First-principles data

| formula | system | functional | remark | result |
|---|---|---|---|---|
| Al cluster with 3 atoms on Rh(111) | most favorable adsorption geometry found, cluster unreacted with the surface | r2SCAN+rVV10 | this method missed its lab check; the slab's magnetism may be an artefact | binding energy per atom relative to isolated adatoms (positive = bound) 0.15 eV; adatom detachment energy (one atom, final state an isolated adatom) 0.39 eV; excess energy per atom relative to the bulk metal -1.16 eV; average binding energy per atom of the supported cluster, free-atom reference (positive = bound) 4.90 eV |
| amorphous In-Ga-Zn oxide (In:Ga:Zn = 2:1:1) | O atom (bonded to 3 In and 1 Zn; 3.21 Å from the defect) at an O vacancy holding one H (charge +1; as H on metal; the missing O was bonded to 3 In and 1 Zn; nearest metals Zn at 1.9 Å, In at 2.2 Å, In at 2.4 Å, In at 2.6 Å and In at 3.5 Å) | LAK on r2SCAN geometries | such values missed their lab check; a learned potential made the glass; the sign means little, as η is near 1 | ¹⁷O NMR quadrupolar coupling parameter C_Q -2.19 MHz |